{"formula": "2H-MoSe2", "sg": "#194", "case": "Pt incorporated on the Mo sublattice (PtMo)", "xc": "hybrid DFT (HSE06)", "distance from the Pt atom to its nearest neighbour, Se (charge -2) [Å]": 2.41, "displacement of the Pt atom from the lattice site (charge -2) [Å]": 0.70}